First-principles data

Crystal & Space group & System & Functional & Density of states within about 0.2 eV of the Fermi level [states/eV per atom] & Mean Fermi velocity [10⁵ m/s] & Spin polarisation near the Fermi level [%] & Largest spin moment on one atom [μB] & measured \\
\hline
fcc elemental iron & Fm-3m & -1.5% [110] uniaxial strain, lateral dimensions fixed & LDA (VWN) & 1.683 & 2.435 & -25.96 & 2.461 & unstrained Fe (γ, Fm-3m): ordered moment = 0.7 μB (for Fe, neutron diffraction) \\